Calculated properties

UCd in P4/mmm by DFT (PBEsol) -> elastic constant C12 -11.72 GPa, elastic constant C13 58.11 GPa, elastic constant C33 181.9 GPa, elastic constant C44 79.04 GPa, largest spin moment on one atom 1.267 μB, Poisson's ratio (Hill average) 0.175
CsK2Au3Sb2 in R-3m by PET-OMat-S (machine-learned potential) -> elastic constant C44 10.94 GPa, Poisson's ratio (Hill average) 0.281, longitudinal speed of sound in a polycrystal 1.957 km/s, transverse speed of sound in a polycrystal 1.081 km/s, elastic Debye temperature 110.7 K
Hf5C4S in R-3m by SevenNet-0 (machine-learned potential) -> volume 13.4 Å³ per atom
orthorhombic C₅H₃I₂N in Fmm2, +1.5% [100] uniaxial strain, lateral dimensions fixed by r²SCAN+D3(BJ) -> hole mass (harmonic mean over directions) 1.046 m_e, energy relative to the unstrained cell 0.167 meV/atom, uniaxial stress, positive in tension 0.215 GPa
tetragonal NiTa₂Si₂ in P4/mbm by DFT (PBEsol) -> volume 14.1 Å³ per atom
cubic BiHgBaRb in F-43m by hybrid DFT (HSE06) -> volume 39.6 Å³ per atom
KRb3Li4Te4 in I4mm, -0.5% biaxial strain in the (001) plane by hybrid DFT (HSE06) -> calculated smallest direct gap 3.142 eV, energy relative to the unstrained cell 0.180 meV/atom, mean in-plane stress, positive in tension -0.181 GPa
cubic PtTa in Pm-3m by HSE12 -> calculated band gap 0.00 eV [observed: PtTa (phase not stated): band gap = 0 eV (a metal, no gap)]